| formula | case | functional | remark | result |
|---|---|---|---|---|
| gaseous W(C6H6)(CO)3 | name: (benzene)tricarbonyltungsten | binary-encounter-Bethe (BEB) theory on G0W0 levels//ωB97X-D3(BJ) | not checked against measurements | electron-impact TICS at 8 eV 0.500 Å²; electron-impact TICS at 10 eV 1.95 Å²; electron-impact TICS at 12 eV 3.37 Å²; electron-impact TICS at 15 eV 5.99 Å²; electron-impact TICS at 20 eV 12.0 Å²; electron-impact TICS at 30 eV 20.8 Å² |
| gaseous Ga(tBu)3 | name: tris(tert-butyl)gallium | G0W0@ωB97X-D3(BJ)//ωB97X-D3(BJ) | not checked against measurements | negative of the energy of occupied level 14 relative to vacuum, counted from the highest, degenerate levels grouped 22.0 eV; negative of the energy of occupied level 15 relative to vacuum, counted from the highest, degenerate levels grouped 24.6 eV; negative of the energy of occupied level 16 relative to vacuum, counted from the highest, degenerate levels grouped 25.0 eV; negative of the energy of occupied level 17 relative to vacuum, counted from the highest, degenerate levels grouped 25.0 eV; negative of the energy of occupied level 18 relative to vacuum, counted from the highest, degenerate levels grouped 25.2 eV |
| amorphous InGaZnO4 of low density (5.24 g/cm³) | Ga atom (bonded to 5 O; to 4 O without the defect; 2.45 Å from the defect) at interstitial H (charge +1; as a hydroxyl; nearest metals Ga at 2.4 Å, Ga at 2.6 Å, In at 2.8 Å, In at 3.1 Å and Zn at 3.3 Å) | HSE06 on r²SCAN geometries | such values missed their lab check; a learned potential made the glass; includes a lasting rearrangement of the glass; the sign means little, as η is near 1 | C_Q(⁷¹Ga) 16.1 MHz |
| Mo-substituted α-Ga₂O₃ (R-3c) ([Mo] = 1.3×10²¹ cm⁻³, 3.12% of Ga sites) | periodically doped with neutral impurities, r2SCAN cell parameters from before doping | DFT-r2SCAN | not checked against measurements | average linear lattice expansion if the cell were free to relax 0.274 %; lattice strain Δc/c₀ at zero stress 0.243 %; strain ⊥ c expected on cell optimisation 0.289 %; lattice strain Δa/a0 normalised by the number of dopant atoms per unit volume 2.11 Å^3; calculated strain-induced band-gap shift (dopant lattice strain only) -0.092 eV |